According to GGA-PBEsol, the solute Ru on the (111) surface of Cu (Fm-3m) (unreconstructed, with the A step (close-packed, with a square microfacet), on the vicinal (557) surface with terraces 12.4 Å wide, one Ru per 7.6 Å of step, with Ru attached to the step as an adatom) has a height relative to the unrelaxed step edge of -0.13 Å, a lateral offset from the unrelaxed step edge toward the lower terrace of 2.05 Å and a nearest Ru–Cu separation of 2.43 Å.
At the GGA-PBEsol level, Cl atom adsorption on the (111) surface of cubic Ag (Fm-3m) (unreconstructed (557) slab with close-packed, square-faceted steps and 14.1 Å terraces, 1 Cl per 8.6 Å of step length, occupying a 3-fold fcc hollow at the step with 1 step-edge and 2 terrace Ag neighbors) shows a height relative to the unrelaxed step edge of 1.91 Å, a lateral offset from the unrelaxed step edge toward the lower terrace of -1.55 Å and a nearest Cl–Ag separation of 2.56 Å.
According to GGA-PBEsol, N atom adsorption on the (0001) surface of hexagonal Ru (P6_3/mmc) (one N atom for each 8.1 Å of step, attached to 2 edge and 2 foot Ru atoms of the square-microfaceted close-packed A step, on a non-reconstructed (01-19) vicinal face whose terraces average 10.5 Å across and are bounded alternately by A and B steps) has a height relative to the unrelaxed step edge of -0.44 Å, a lateral offset from the unrelaxed step edge toward the lower terrace of 1.35 Å and a nearest N–Ru separation of 1.99 Å.